1. bare TiN(100) surface, reaction Ru(dmbd)(CO)3 → Ru(dmbd)(CO)2* + CO* (Ru(dmbd)(CO)3 = tricarbonyl(2,3-dimethylbutadiene)ruthenium) at a full inhibitor layer of ethanol (bound by EtOH → C2H5O* + ½ H2; 6.7 per nm²), 1.78 nm² of surface per supercell: r²SCAN+rVV10 (remark: an unconfirmed saddle) reacting Ru-C distance at the transition state 3.30 Å, reacting C-Ti distance at the transition state 3.47 Å
2. bare α-Al2O3(0001), surface Al atom (bonded to 5 O; 1.1 Å below the adsorbate-free surface's top heavy atom; one of 2 alike) beside reacted NF3 (split into NO (with O from the slab, with no bond to the surface) and 3 × F (on Al)), coverage 0.73 per nm²: PBEsol ΔSCF on r²SCAN+rVV10 geometries (remark: its lab check passed, but had no case like this; other products may be lower) core-level Al 2p3/2 binding-energy shift (relative to the substrate's own line) 0.13 eV
3. monoclinic indium gallium zinc oxide (InGaZnO4) (P2/m), gallium-site vacancy, cation-ordered cell, M = 1 μB at charge 0, M = 0 μB at charge -1: DFT (r2SCAN) (remark: one charge is never the lowest (negative U); the same atoms are lower as another defect; the spin is unsure; the carrier changes its orbital on the way; from an extrapolated curve; such barriers missed their lab check, and real ones can be far lower) classical capture barrier from the configuration-coordinate curves (hole capture at charge -1) 0.00 eV
4. adsorbate-free Ru (0001) facet, surface Ru atom (bonded to 9 Ru, and to P of the adsorbate; 0.1 Å above the adsorbate-free surface's top heavy atom; one of 3 alike) beside reacted PCl3 (split into P (on Ru) and 3 × Cl (on Ru)), adsorbed at a surface density of 0.99 × 10¹⁴ per cm²: r²SCAN on r²SCAN+rVV10 geometries (remark: other products may be lower) Bader charge of Ru (ground state) -0.02 e, Bader charge of Ru (with the core hole, counting its charge) -0.33 e, range of the initial-state Ru 3d5/2 shifts over the like atoms (highest less lowest) 0.15 eV
5. Si(100)-(2×1):H with H–Si–Si–H dimers, surface Si atom (bonded to H and 2 Si, and to O of the adsorbate; 0.1 Å above the adsorbate-free surface's top heavy atom; one of 2 alike) beside reacted H2O2 (split into O (on Si) and H2O (with no bond to the surface)), adsorbed at a surface density of 0.85 × 10¹⁴ per cm²: PBEsol ΔSCF on r²SCAN+rVV10 geometries (remark: other products may be lower) core-level Si 2p3/2 binding energy (from the vacuum level of the adsorbate-free surface, calibrated to one measured line) 105.09 eV, core-level Si 2p3/2 binding-energy shift (relative to the substrate's own line) 1.10 eV
6. gas-phase ion-pair formation e⁻ + AsCl2(NHMe) → AsCl2⁻ + NHMe⁺ (rearranged) + e⁻: B2GP-PLYP-D3(BJ)//ωB97X-D3(BJ) (remark: not checked against measurements; a ground state's spin is unsure) thermochemical threshold energy at 0 K 7.04 eV
7. 5-atom Cu cluster on hydroxylated monoclinic HfO2(-111), with 2.3 terminal OH and 2.3 bridging OH per nm², minimum-energy configuration found, non-reacted with the surface: r²SCAN+rVV10 (remark: this method missed its lab check; the flat form isn't level) binding energy per atom against isolated adatoms (positive if bound) 1.27 eV, energy to detach one atom as an isolated adatom 0.98 eV, energy per atom relative to the bulk metal 1.45 eV, binding energy per atom against free atoms (positive if bound) 2.69 eV, energy to split into adsorbed clusters of 3 and 2 atoms 0.97 eV
8. HCl adsorption complex on OH-covered amorphous SiO2, with 4.1 OH groups/nm², intact molecule, surface coverage 0.69 nm^-2: rev-vdW-DF2//r²SCAN+rVV10 (remark: the same calculation in r2SCAN+rVV10 missed its lab check; one small patch, and a learned potential made the glass; the surface is metastable, as it has a lower form) adsorption energy (negative if bound) -0.47 eV